We ran DFT-PBEsol on the band of the bend of OH bonded to Si (one mode per cell) at the reacting site before the step O-H* + SiMe3(NMe2) → O-SiMe3* + HNMe2 on hydroxylated α-quartz SiO2(10-10) with 7.6 vicinal Si–OH per nm² (1.3 nm² cell) (remark: such values missed their lab check in r2SCAN+rVV10) and found that its harmonic wavenumber is 1008 cm⁻¹.